(110) Cu<sub>4</sub>OS surface (No. 215), 6.4 Å film
functional: LDA
calculated bandgap: 0.63 eV

Zn3STe2 (P3m1)
functional: r²SCAN0
calculated bandgap: 2.34 eV

Ga<sub>2</sub>AlN<sub>2</sub>As (No. 156), neutral aluminum antisite on the gallium site (4-fold site), 24-atom cell
functional: r2SCAN
N(E) within ~0.4 eV of E<sub>F</sub>: 0.152 states/eV per atom

Li2NiIn (F-43m), neutral Ni-on-Li antisite (next to 4 In and 4 Li), 32-atom cell, from the pure elements
functional: PBE
remark: doubtful: it includes the strain energy of another functional's geometry
energy of formation: 0.27 eV